a-GaZnO (Ga:Zn = 1:5), O atom (bonded to 1 Ga and 3 Zn; 2.66 Å from the defect) at an O vacancy (charge +2; the missing O was bonded to 1 Ga and 3 Zn; nearest metals Ga at 2.0 Å, Zn at 2.1 Å, Zn at 2.6 Å, Zn at 2.7 Å and Ga at 3.2 Å) / HSE06 on r2SCAN geometries (remark: such values missed their lab check; a learned potential made the glass) / ¹⁷O NMR quadrupolar coupling parameter C_Q: 3.19 MHz
initial complex formed between Ta(CH3O)I4 and CH3OH in the gas phase before protolytic cleavage to Ta(CH3O)2I3 and HI, multiplicity = 1 / ωB97M-V//ωB97X-D3(BJ) (remark: not checked against measurements) / H_rel (298 K, separated reactants as zero): -91.8 kJ mol⁻¹
β-ZrF4(100) with one added ZrF4 unit, reaction Zr(PEt3)* + PEt3(g) → Zr(PEt3)2* at the added Zr atom (originally bonded to 6 F), 1.54 nm² cell / HSE06-D3(BJ)//r2SCAN+rVV10 (remark: not checked against measurements; a state may be metastable; crowded by its periodic images) / ligand uptake energy (negative = exothermic): -1.37 eV
the aqueous cleavage of the Si-O bond of SiH(CH3)2-OSiH3 (a cluster model of a silylated oxide or low-k film) by HF, 3 further explicit waters, etchant at 1 mol/L, associative path / PBE0-D3(BJ)/SMD//B3LYP-D4 (remark: this method missed its lab check) / effective activation Gibbs energy at 25 °C (maximum rise above the lowest preceding minimum, reactants included): 84.9 kJ mol⁻¹ / decadic logarithm of the Eyring–Polanyi rate per bond in s⁻¹ at 25 °C with etchant at 1 mol dm⁻³: -2.1